At the RPBE + dilute-defect thermodynamics level, Va_Al in Al₃Zr intermetallic (I4/mmm) (Al 4c site, D0_23 structure) (remark: not checked against measurements) shows an E_f,eff (low T, stoichiometric composition) of 1.55 eV.

According to RPBE + dilute-defect thermodynamics, Va_Al in Al₃Nb intermetallic (I4/mmm) (D0_22-ordered, aluminum site at Wyckoff 2b) (remark: not checked against measurements) has an E_f,eff (low T, stoichiometric composition) of 1.65 eV.

At the PBEsol + dilute-defect thermodynamics level, Hf_Si in hafnium silicide (Hf₂Si) (I4/mcm) (remark: not checked against measurements) shows an E_f,eff (low T, stoichiometric composition) of 3.48 eV.

According to PBEsol + dilute-defect thermodynamics, Al_Au in AuAl₂ intermetallic (Fm-3m) (remark: not checked against measurements) has an E_f,eff (low T, stoichiometric composition) of 1.27 eV.

According to PBEsol + dilute-defect thermodynamics, interstitial Si in Ni3Si (Pm-3m) (having pushed one Ni off its site) (remark: not checked against measurements; may not be converged with the cell's size) has an E_f,eff (low T, stoichiometric composition) of 4.52 eV.

At the PBEsol + dilute-defect thermodynamics level, Va_Al in Al₃Ni intermetallic (Pnma) (8d Wyckoff site of Al) (remark: not checked against measurements) shows an E_f,eff (low T, stoichiometric composition) of 1.61 eV.

According to r2SCAN + dilute-defect thermodynamics, Sc_Si in scandium silicide (ScSi) (Cmcm) (remark: not checked against measurements) has an E_f,eff (low T, stoichiometric composition) of 4.20 eV.

At the r2SCAN + dilute-defect thermodynamics level, Moᵢ in Al₅Mo intermetallic (R-3c) (remark: not checked against measurements; a host atom left its site as it relaxed; may depend on the cell's size) shows an E_f,eff (low T, stoichiometric composition) of 6.50 eV.